DFT results

| Crystal | Case | Functional | Remark | Stable charge across the gap of 4H-SiC [e] |
|---|---|---|---|---|
| Si dangling bond (backed by two C and one N) with added OH near the interface of nitrided SiO2 on 4H-SiC(11-20) | d = 0.7 Å into 4H-SiC from interface 2 | r2SCAN meta-GGA | one site in one model; shallow levels aren't counted; a lower structure may be missing; its depth differs with its charge | 0.00 |